Calculated properties

[r2SCAN] GeAs2O7 (space group P-1), T = 300 K: v_median of heat carriers along the axis of largest κ = 2.6 km s⁻¹, median heat-carrier lifetime in the most thermally conductive direction = 12 ps
[r2SCAN+rVV10] hexagonal LaBr3 (space group P63/m), at 300 K: median group speed of heat-carrying modes in the direction of poorest heat conduction = 1.3 km s⁻¹, median relaxation time of heat-carrying phonons along the lowest-κ direction = 7.1 ps
[r2SCAN+rVV10] In2Se5 (space group Cc), T = 300 K: median group speed of heat-carrying modes in the direction of poorest heat conduction = 0.73 km s⁻¹, median relaxation time of heat-carrying phonons along the lowest-κ direction = 17 ps
[r2SCAN+rVV10] BaLaCuS3 (space group Pnma), T = 300 K: v_median of heat carriers along the axis of largest κ = 1.5 km s⁻¹, median heat-carrier lifetime in the most thermally conductive direction = 8.8 ps
[r2SCAN+rVV10] MgGa2Te4 (space group R-3m), T = 300 K: median group speed of heat-carrying modes in the direction of poorest heat conduction = 1.4 km s⁻¹, median relaxation time of heat-carrying phonons along the lowest-κ direction = 120 ps
[r2SCAN+U] CaFeGaO4 (space group Cmcm), T = 600 K: v_median of heat carriers along the axis of largest κ = 3.3 km s⁻¹, median heat-carrier lifetime in the most thermally conductive direction = 3.7 ps
[r2SCAN] SrMn2As2 (space group I4/mmm), T = 600 K: median group speed of heat-carrying modes in the direction of poorest heat conduction = 1.8 km s⁻¹, median relaxation time of heat-carrying phonons along the lowest-κ direction = 4.7 ps
[r2SCAN+rVV10] NbOI3 (niobium oxytriiodide) (space group C2), T = 300 K: median group speed of heat-carrying modes in the direction of poorest heat conduction = 0.95 km s⁻¹, median relaxation time of heat-carrying phonons along the lowest-κ direction = 10 ps